Calculated properties

* nitrided SiO$_2$/4H-SiC(11$\bar{2}$0), C atom (bonded to 1 C at 1.65 Å and 3 Si at 1.92 to 1.94 Å; bonded to the added C; 3.8 Å into the 4H-SiC from the interface) at C on Si's site (charge 0; 3.7 Å into the 4H-SiC from the interface) in a stack: HSE (remark: one small model of the interface) intrinsic-atomic-orbital (IAO) charge of C (ground state) -0.77 e
* HfO2/SiO2 on Si0.75Ge0.25(001) strained to Si, added C atom (bonded to 3 H at 1.08 to 1.09 Å and 1 Si at 1.86 Å; 0.3 Å into the amorphous SiO2 from the Si0.75Ge0.25/SiO2 interface at the channel's upper face) at a Si dangling bond (backed by one Ge, one O and one Si) with added CH3 (charge 0; 0.2 Å into the amorphous SiO2 from the Si0.75Ge0.25/SiO2 interface at the channel's upper face) in a stack: HSE (remark: one small model of the interface; the alloy is an ordered stand-in) intrinsic-atomic-orbital (IAO) charge of C (ground state) -0.77 e